{"formula": "(0 1 0) La2Co2Ge2N surface", "sg": "No. 12", "case": "3.9 Å thick film", "xc": "HSE", "remark": "doubtful: it includes the strain energy of another functional's geometry", "surface energy [J/m²]": 1.35}
{"formula": "(0 0 1) rock-salt sodium hydride surface", "case": "9.6 Å thick film", "xc": "DFT-LDA", "electron affinity [eV]": 1.17}
{"formula": "Mg4La2PtCu", "sg": "Amm2", "case": "Co substituting for Cu, 1 in 4", "xc": "GGA-PBEsol", "density of states within about 0.4 eV of the Fermi level [states/eV per atom]": 0.592}
{"formula": "Mo2VSnS8", "sg": "Imm2", "xc": "HSE06+D3(BJ)", "density of states within about 0.4 eV of the Fermi level [states/eV per atom]": 0.135, "spin polarisation near the Fermi level [%]": 37.66, "largest spin moment on one atom [μB]": 1.275}
{"formula": "PdSnSe4", "sg": "C2/m", "case": "sheet, 4 layers", "xc": "HSE06+D3", "ionization energy [eV]": 5.70}
{"formula": "MgSc2HfN4", "sg": "No. 10", "case": "neutral magnesium vacancy, 32 atoms per supercell, pure elements as reference", "xc": "GGA-PBEsol", "formation energy [eV]": 5.94}
{"formula": "BaCa2Mg", "sg": "No. 123", "xc": "r2SCAN+SOC", "density of states within about 0.2 eV of the Fermi level [states/eV per atom]": 1.213, "mean Fermi velocity [10⁵ m/s]": 2.834}
{"formula": "CaYRh4Ge4", "sg": "No. 65", "case": "cobalt at the rhodium position, 1/12 substitution", "xc": "DFT-LDA", "density of states within about 0.4 eV of the Fermi level [states/eV per atom]": 0.476}
{"formula": "Y5Bi4Te", "sg": "No. 87", "case": "neutral bismuth vacancy, simulation box of 30 atoms", "xc": "GGA-PBEsol", "density of states within about 0.4 eV of the Fermi level [states/eV per atom]": 0.352}
{"formula": "ErAu2Sn", "sg": "I4/mmm", "xc": "r²SCAN", "volume [Å³ per atom]": 21.2}
{"formula": "BaPd4Bi2", "sg": "No. 136", "case": "lead at the bismuth position, 1/8 substitution", "xc": "r²SCAN", "lattice constant a [Å]": 8.625, "lattice constant c [Å]": 4.206, "mean distance from the doped site to its 6 nearest neighbours [Å]": 2.799, "change in volume per atom [%]": -0.281}
{"formula": "Mg2FeCo3", "sg": "No. 166", "case": "neutral cobalt on the iron site, 24 atoms per supercell, pure elements as reference", "xc": "rev-vdW-DF2", "remark": "doubtful: it includes the strain energy of another functional's geometry", "formation energy [eV]": -0.10}